Simulation summary

ordered In0.5Al0.25Ga0.25Te (space group Cm, No. 8) | GAM (remark: doubtful: it relaxed to a cell whose proportions differ from the given one's by over 8%) | compression modulus 10 GPa
CaZrTeO6 (space group P312, No. 149) | optPBE-vdW | compression modulus 96 GPa